Computed values

formula & case & functional & remark & log10 of the rate constant for desorption in s⁻¹ at 200 °C & log10 of the rate constant for desorption in s⁻¹ at 300 °C & log10 of the rate constant for desorption in s⁻¹ at 400 °C \\
\hline
Al(acac)Cl2 adsorbed on Al/Cu-terminated θ-CuAl2(101) & acac: acetylacetonate & detailed balance with unit sticking on rev-vdW-DF2 & this method missed its lab check on binding energies; some starts fell apart, so it may be short-lived & 8.0 & 10.0 & 11.4 \\
AlCl(ads) on RuAl(110) with Al/Ru termination & - & detailed balance with unit sticking on optB88-vdW//rev-vdW-DF2 & the same calculation in rev-vdW-DF2 missed its lab check on binding energies & -14.8 & -9.5 & -5.8 \\
HiPr-amd adsorbed on Al/Cu-terminated η2-CuAl(001) (axes b < c < a) & HiPr-amd: N,N'-diisopropylacetamidine & detailed balance with unit sticking on r2SCAN+rVV10//rev-vdW-DF2 & the same calculation in rev-vdW-DF2 missed its lab check on binding energies & -0.9 & 2.8 & 5.4 \\
CH3CH2NCH2 on Al-terminated Ni2Al3(10-11) & - & detailed balance with unit sticking on optB88-vdW//rev-vdW-DF2 & the same calculation in rev-vdW-DF2 missed its lab check on binding energies & -9.5 & -4.7 & -1.4 \\
Al(CH3)2Cp adsorbed on Al-terminated D023-ZrAl3(110) & - & detailed balance with unit sticking on optB88-vdW//rev-vdW-DF2 & the same calculation in rev-vdW-DF2 missed its lab check on binding energies; some starts fell apart, so it may be short-lived & 4.9 & 7.3 & 9.0 \\
AlF3 on Al-terminated NiAl(100) & - & detailed balance with unit sticking on RPBE//rev-vdW-DF2 & the same calculation in rev-vdW-DF2 missed its lab check on binding energies & -4.8 & -1.1 & 1.5 \\
BH2OC(CH3)(CHC(CH3)(O))* on Ir(100) & - & detailed balance with unit sticking on rev-vdW-DF2 & this method missed its lab check on binding energies; a bond is so stretched that an adsorbate may be little more than its pieces; a lower, chelated state may have been missed; some starts fell apart, so it may be short-lived & -6.3 & -1.8 & 1.2 \\